r2SCAN predicts that titanite (TiCaSiO5) (C2/c) has a strongest Raman line of 425 cm-1, a strongest Raman line percent of area of 14, a strongest Raman line efficiency of 72 ×10⁻⁹ per cm per sr, a total Raman efficiency of 500 ×10⁻⁹ per cm per sr and a mean electronic permittivity of 4.11.